Simulation summary

At the LDA level, rhombohedral CsGeBr3 in R3m (+1.5% [0001]/[11-20] shear strain) shows a hole effective mass (harmonic mean over directions) of 0.062 m_e.
At the PET-OMat-S (machine-learned potential) level, CuGeSb2Te5 in P3m1 (remark: doubtful: it includes the strain energy of another functional's geometry) shows a ΔH_f of -0.1 eV per atom.
According to PBE+D3(BJ), trigonal Te in P3121 (remark: doubtful) has an average nearest-neighbor distance of 2.909 Å, a shortest Te–X distance (X in the first shell) of 2.909 Å and a d_max from Te to its first coordination shell of 2.909 Å.
According to LDA, PbGeO3 in Cm has a shortest O–X distance (X in the first shell) of 1.738 Å and a d_max from O to its first coordination shell of 2.152 Å.
According to PBE, Zn2SSe in P-4m2 (ε_biax = +3% in the (001) plane, all other strains zero) (remark: doubtful) has a static ε_r of 11.
At the PBEsol level, NiCu2 in Fm-3m (remark: without LO-TO splitting) shows a highest-frequency Γ mode without LO–TO splitting of 270 cm^-1.
According to PBEsol, InAlAsP in Pmn21 has a shear modulus (VRH average) of 35.70 GPa and an E_VRH of 91.46 GPa.
According to r2SCAN, FeAl2B6 in R-3m has a calculated band gap E_g of 0.0 eV.
At the PBEsol level, Ca3AsBr3 in Pm-3m (at the lattice parameters of Ca3AsCl3) shows a softest optical mode frequency at q = 0 (negative if unstable) of 29.91 cm^-1 and an optical anisotropy Δn (n_e − n_o) of 0.000.
According to PBEsol, Ti4GeC3 in P-43m (remark: doubtful: it includes the strain energy of another functional's geometry) has a ΔH_f of 0.0 eV per atom.
According to rigid-ion Morse (force field), α-LiAlO2 (+1% [0001] uniaxial strain) (remark: without LO-TO splitting) has a highest-frequency Γ mode without LO–TO splitting of 842 cm^-1.
According to PBE, Sr2HfNbO6 in P4/mmm has a volume of 14 Å3/atom.